Calculated properties

## Sr2Ir4InSb3 in P-4m2
r²SCAN results
real relative permittivity (n² − k²) at 633 nm: -1.7
imaginary part of the dielectric function at 633 nm: 14

## praseodymium ruthenium phosphide PrRu4P12 in Im-3
r²SCAN results
compression modulus: 174 GPa
experiment: bulk modulus = 207 GPa (filled skutterudite)

## calcium copper phosphide CaCu3P2 in C2/m
r²SCAN results
ρλ figure of merit along the worst transport axis: 70.2 ×10⁻¹⁶ Ω m²

## C10H18O4S2 in P21/c
r2SCAN+rVV10 results
electron effective mass m*: 23.00 m_e

## Pt-Cu-Zn-Sn compound PtCuZn3Sn2 in P63/mmc
r²SCAN results
platinum 5d occupation number per atom: 9.1
centre of gravity of the occupied Pt 5d states with respect to the Fermi energy: -4.21 eV
copper 3d occupation number per atom: 9.8
centre of gravity of the occupied Cu 3d states with respect to the Fermi energy: -3.90 eV
zinc 3d occupation number per atom: 10
centre of gravity of the occupied Zn 3d states with respect to the Fermi energy: -8.00 eV

## KNaSiF6 (potassium sodium hexafluorosilicate) in Pnma
r2SCAN shifted to the HSE06 gap results
static refractive index n(0): 1.35
optical dielectric constant: 1.82
index of refraction at 589 nm: 1.35
Δn (long-wavelength limit): 0.001
optical birefringence at 589 nm: 0.001
V-number: 140

## yttrium scandium nickel silicide YScNi2Si4 in Amm2
r²SCAN results
interband contribution to ε2 at 0.5 eV: 45
interband contribution to ε2 at 0.75 eV: 23
interband contribution to ε2 at 1 eV: 18
interband contribution to ε2 at 1.25 eV: 17
interband contribution to ε2 at 1.5 eV: 17
interband contribution to ε2 at 2 eV: 18

## thorium iron phosphide ThFe4P2 in Pnnm
r²SCAN results
DOS(EF) (with SOC): 0.49 per eV per atom

## ScHfIr in Pnma
r²SCAN results
DOS at the Fermi level: 0.88 per eV per atom

## Y6Si2Se3S in C2/m
r²SCAN results
interband ε2 averaged over 800–2500 nm: 4.4

## Sr-Ni-Ir compound Sr2Ni2Ir in C2/c
r²SCAN results
interband contribution to ε2 at 3 eV: 9.5
interband contribution to ε2 at 5 eV: 4.6

## YbGe2VO7 in P1
r2SCAN+U results
E_hull: 38 meV per atom
ρ: 5.87 g/cc
DFT+SOC formation energy: -2.449 eV atom⁻¹